ωB97M-V//r2SCAN+rVV10 gives the reaction O-AlEt2* → O-Al(CH2CH2)* + C2H6 (hydrogen transfer between ligands; following O-H* + AlEt3 → O-AlEt2* + C2H6; the grafted Al is bonded to one O and one OH of the surface) on α-cristobalite SiO2(101) with 4.9 single silanols per nm² (1.63 nm² cell) (remark: not checked against measurements; a lower path may exist) an energy barrier of 3.26 eV and a ΔE‡_rev (adsorbed products) of 1.61 eV.
r2SCAN predicts that the point defect Rh_Zn in wurtzite OZn (total spin moment of 2 μB in the +1 charge state and 3 μB in the 0 charge state) (remark: one vibration describes it poorly; from an extrapolated curve; such barriers missed their lab check, and real ones can be far lower) has an E_b (Marcus), electron capture, q = +1 of 0.10 eV, a classical activation energy for hole capture at charge 0, from the CC diagram of 0.11 eV and an E_b (Marcus), hole capture, q = 0 of 0.11 eV.
RPBE//rev-vdW-DF2 gives the reaction Ru(tmm)(CO)3* → Ru(CH2C(CH)CH2)(CO)3* + H* on Al-terminated RuAl(100) precovered with 1.9 tmm per nm² (1.61 nm² cell, tmm: trimethylenemethane) (remark: the reactant is unbound in this method, so this means little) a reaction barrier measured from the adsorbed reactant of 1.29 eV.
rev-vdW-DF2 predicts that CCHCHCC adsorbed on the Al/Rh termination of RhAl(110) has a d(C_ads–Al_surf), shortest of 2.00 Å, a d(C_ads–Rh_surf), shortest of 2.03 Å, a longest C-C bond length in the adsorbate of 1.40 Å and a r_max(C–H), adsorbate-internal bonds of 1.10 Å.
r2SCAN predicts that an O atom (bonded to 3 In and 1 Ga; 3.15 Å from the defect) at an O vacancy holding two H (charge 0; as two H on metals; the missing O was bonded to 1 In and 2 Ga; nearest metals Ga at 2.0 Å, Ga at 2.0 Å, In at 2.4 Å, Zn at 2.9 Å and Zn at 3.0 Å) in amorphous form of InGaZnO4 (remark: not checked against measurements; a learned potential made the glass; with the core hole its sign may differ) has an O 1s BE shift (initial state only) vs. mean O BE of the defect-free film of 0.21 eV and an initial-state contribution to the O 1s binding energy shift, referenced to the same atom with no defect present of 0.58 eV.
harmonic transition-state theory on RPBE//rev-vdW-DF2 predicts that the CHCHCHCHC* + O* → CCHCHCHC* + OH* step on the (10-15) surface of Ru has a log10 of the forward rate constant in s⁻¹ at 200 °C, per site at unit coverages of -3.0, a log10 of the forward rate constant in s⁻¹ at 300 °C, per site at unit coverages of -0.2, a log10 of the forward rate constant in s⁻¹ at 400 °C, per site at unit coverages of 1.8 and a log10 of the reverse rate constant in s⁻¹ at 300 °C, per site at unit coverages of -3.9.
r2SCAN gives P on Si's site next to interstitial C in 4H-SiC (space group P63mc) (4H polytype, charge +1, Cs symmetry, local vibrational mode: the 2nd highest of 4, mainly a stretch of C-P) (remark: the ground state's spin is unsure) an ω_harm of 1039 cm^-1 and a harmonic frequency with one ¹²C atom 1.36 Å from the defect's C replaced by ¹³C of 1008 cm^-1.
LAK on r2SCAN geometries predicts that heavily phosphorus-doped 3C-SiC (F-43m, doping concentration 1.5×10²¹ cm⁻³, 3.12% Si-site substitution) (periodic neutral impurities, r2SCAN lattice of the undoped host, spin-orbit coupling neglected) (remark: the same calculation in HSE06 missed its lab check) has a computed change in E_g on adding as many electrons to the undoped host in jellium of -0.051 eV, an optical mass of the pristine host at the same free-electron density with compensating jellium of 0.377 m_e and an unscreened Drude plasma energy with the dopants replaced by jellium at the same free-electron density of 2.35 eV.
optB88-vdW//rev-vdW-DF2 gives the reaction Ti(N(CH3)2)3Cp(NH)* + H* → Ti(N(CH3)2)2Cp(NH)* + HN(CH3)2* on N/Ti-terminated TiN(100) (remark: the same calculation in rev-vdW-DF2 missed its lab check; a lower path, on which other bonds change too, may exist) a ΔE‡ from the separately adsorbed reactants of 0.62 eV.
HSE06 ΔSCF on r2SCAN geometries predicts that an In atom (neighbours O at 2.20, 2.23, 2.23, 2.25, 2.30 and 2.44 Å; H at 1.88 Å; nearest metal Zn at 3.08 Å; 1.88 Å from the defect) at interstitial H (charge -1; as H on metal; nearest metals In at 1.9 Å, In at 1.9 Å, In at 2.5 Å, In at 2.8 Å and Zn at 3.3 Å) in amorphous In-Ga-Zn oxide (In:Ga:Zn = 5:1:3) (remark: not checked against measurements; a learned potential made the glass; usually not the lowest form at this charge; without the cell's charged background, about 0.2 eV higher per unit of positive charge) has an In 3d binding energy relative to the average for indium in the defect-free film of -0.22 eV.
r2SCAN+rVV10 gives the PCl3 adsorption complex on OH-covered amorphous HfO2, with 6.7 OH groups/nm² (molecularly adsorbed at 0.84 per nm²) (remark: one small patch, and a learned potential made the glass) a q_ads (Bader, net) of -0.05 e and an adsorbate-induced shift of the vacuum level of 0.24 eV.
r2SCAN+rVV10//rev-vdW-DF2 predicts that AlH(CH3)2I(a) → AlH(CH3)2(a) + I(a) on the Al-terminated (110) face of Al3Ta (remark: this method puts whole depositions too far uphill) has a reaction energy at infinite separation of the adsorbed species of -0.52 eV.
RPBE//rev-vdW-DF2 predicts that CN* on Si-terminated NiSi2(111) (remark: the same calculation in rev-vdW-DF2 missed its lab check) has a formation energy referenced to gas-phase CH4, NH3 and H2 of 2.82 eV.
a collision-limit estimate on PBE0-D3(BJ) predicts that the gas-phase reaction BMe2(NSi2H6) → BMe2 + NSi2H6 (NSi2H6: disilylamido) (remark: not checked against measurements) has a log10 of an upper bound on the high-pressure rate constant in s⁻¹ at 200 °C of -39.5, a log10 of an upper bound on the high-pressure rate constant in s⁻¹ at 300 °C of -29.1 and a log10 of an upper bound on the high-pressure rate constant in s⁻¹ at 400 °C of -21.7.
HSE06 on r2SCAN+rVV10 geometries predicts that polar orthorhombic (Pca21) Hf0.5Zr0.5O2 with La on 6.25% of the cation sites, Y on 6.25% of the cation sites and compensating vacancies on 3.12% of the O sites (stress-free, one quasi-random Hf14Zr14La2Y2O62 cell, uniform polarization reversal with oxygen crossing the cation planes, through Pbcm) (remark: not checked against measurements) has a switching barrier E_b of 182.6 meV per formula unit.
HSE06 predicts that the point defect Ge_Si in sinoite (N2OSi2) (ground-state configuration in each charge state) (remark: not checked against measurements) has a P_min (q = 0), lowest principal value of the elastic dipole tensor P_ij (P > 0 for expansion) of 3.0 eV, a second-largest principal component of the elastic dipole tensor for charge state 0 (positive if the defect expands the lattice) of 4.2 eV and an elastic dipole tensor, max. principal value (q = 0, > 0 for expansion) of 4.6 eV.
optB88-vdW//rev-vdW-DF2 gives CO2(a) → CO(a) + O(a) on the Rh(211) surface with a preadsorbed oxygen density of 15.0 atoms/nm² (lateral cell area: 1.07 nm²) (remark: not checked against measurements; the surface itself rearranges; an adsorbed state may be short-lived; the search may have missed a lower arrangement of the layer) a reaction energy at infinite separation of the adsorbed species of 2.10 eV.
r2SCAN+rVV10 predicts that the reaction W(CO)6 → W(CO)5* + CO at a full inhibitor layer of (dimethylamino)trimethylsilane (bound by SiMe3(NMe2) + H* → SiC3H9* + C2H7N; 2.7 per nm²) on amorphous Al2O3 with 7.2×10¹⁴ OH/cm² (slab cell with a surface area of 1.11 nm²) (remark: one patch of a glass that a learned potential made; the slab has a lower form) has a Bader charge of the reacting O atom at the transition state of -1.64 e, a Bader charge of the reacting W atom at the transition state of 1.69 e and a Bader charge of the reacting C atom at the transition state of 1.05 e.
r2SCAN ΔSCF on r2SCAN+rVV10 geometries predicts that a surface Si atom (bonded to H and 3 Si; 0.3 Å below the adsorbate-free surface's top heavy atom) beside reacted EtSH (split into C2H5S (on Si) and H (on Si)) on clean Si(100)-p(2×2) surface with asymmetric dimers (at a coverage of 0.85/nm²) (remark: its lab check passed, but had no case like this; other products may be lower) has a Si 2p3/2 binding energy (referenced to the vacuum level of the adsorbate-free surface, calibrated to one measured line) of 104.30 eV, a Si 2p3/2 relative binding energy (substrate line set to zero) of 0.06 eV, a Si 2p3/2 CLS in the initial-state approximation, relative to the substrate peak of -0.18 eV and a Si 2p3/2 XPS shift due to final-state effects, measured from the substrate's own peak of 0.24 eV.
r2SCAN gives tetragonal SnO2 (P42/mnm) with 6.25% of the Sn atoms replaced by Si (1.7×10²¹ cm⁻³) (periodic neutral impurities, r2SCAN lattice of the undoped host, spin-orbit coupling neglected) (remark: not checked against measurements) a M_rms·V_cell for dopant scattering of electrons (q = 0.82 Å⁻¹, states 1.90 eV from E_c) of 40 eV Å³.
HSE06 gives the point defect Y_Si in beta-N4Si3 (q = -1) (remark: its small supercell probably lowers the symmetry) an on-site force constant of Y along the softest direction of 20.8 eV/Å², an on-site force constant of Y along the intermediate principal axis of 25.3 eV/Å² and an on-site spring constant k_max of yttrium in the direction of greatest stiffness of 31.5 eV/Å².
r2SCAN-D4//ωB97X-D3(BJ) gives the gas-phase dissociative electron attachment e⁻ + CFClBr2 → CClBr2 + F⁻ (remark: not checked against measurements) a thermochemical threshold at 0 K of 1.04 eV.
r2SCAN+rVV10//rev-vdW-DF2 predicts that CH3NH2(a) → CH2NH2(a) + H(a) on the Si-terminated (10-12) face of NbSi2 (remark: the same calculation in rev-vdW-DF2 missed its lab check) has a transition-state energy referenced to the vapor-phase reactant of 0.24 eV.
PBEsol ΔSCF on HSE06 geometries gives an O atom (bonded to 2 Ga at 1.82 to 1.92 Å and 1 In at 2.18 Å; 5.1 Å into the amorphous InGaZnO4 from the interface) in a stack of amorphous SiO2 on an amorphous InGaZnO4 substrate (remark: atoms' shifts narrowly missed their lab check; one small model of the interface) a core-level shift (CLS) of O 1s from its mean binding energy at interior sites of the amorphous InGaZnO4 of -0.16 eV, an O 1s BE shift due to initial-state effects, relative to the average BE inside the a-InGaZnO4 layer of -0.42 eV and a screening contribution to the O 1s binding energy shift relative to the average in the amorphous InGaZnO4 interior of 0.26 eV.